DFT results

r²SCAN predicts that BaNi2C2 (Cmmm) has a heat of formation of -0.02 eV per atom. r2SCAN+rVV10 predicts that NiCoMnMo4B7N7SeS7Br3Cl3 (P3) (remark: the magnetic order is undecided) has a maximum local moment m_max of 4.48 Bohr magnetons, a spontaneous magnetization of 0.00 T and a magnetic energy difference ΔE = E_other − EFM (lowest-energy other order) of -2 meV per magnetic atom. r²SCAN predicts that Zr2AuIn2 (P-4m2) has a volume per atom of 22.4 Å3/atom. r²SCAN gives KSrGeNbO6 (P6_3/mmc) a volume per atom of 12.3 Å3/atom. r²SCAN predicts that K12Ga5Ge7H41 (Pm) has a volume per atom of 15.8 Å3/atom. r2SCAN+U gives FeGaAlRhO6 (R3) a maximum local moment m_max of 3.93 Bohr magnetons, a spontaneous magnetization of 0.60 T and a magnetic energy difference ΔE = E_other − EFM (lowest-energy other order) of 1 meV per magnetic atom. r²SCAN predicts that LiMnC (P4/nmm) has a shear modulus of 47 GPa and a Young's modulus E of 121 GPa. r²SCAN gives Cm6NiSb2 (P-6) a heat of formation of -0.56 eV per atom. r²SCAN predicts that Co2PtCu2 (Cmmm) (remark: the magnetic order is undecided) has a maximum local moment m_max of 2.04 Bohr magnetons, a spontaneous magnetization of 0.00 T, an absolute value of the spin polarization at EF of 0.00 % and a magnetic energy difference ΔE = E_other − EFM (lowest-energy other order) of -3 meV per magnetic atom. r2SCAN+rVV10 gives RuO3 (P-1) (remark: the magnetic order is undecided) a magnetic moment of 0.00 μB/atom. r2SCAN+rVV10 predicts that AgPtSe2 (P-3) has a heat of formation of -0.29 eV per atom. r²SCAN predicts that ZnTaN2 (R3m) has a theoretical density of 9.17 g/cm^3, an energy relative to the most stable decomposition products of 64 meV/atom, an atomization energy per atom of 5.58 eV per atom and a density of states at the Fermi energy of 0.06 per eV per atom.